Formula	Symmetry	Case	Method	Calculated electronic band gap [eV]
trigonal Cu-Al-Ni compound Cu₃AlNi₂	P3m1, trigonal	at the lattice parameters of Ru₃AlNi₂	r2SCAN+rVV10	0.00
cubic Ca-Y-Rh compound CaYRh₂	Fm3̄m, cubic	-	HSE06	0.00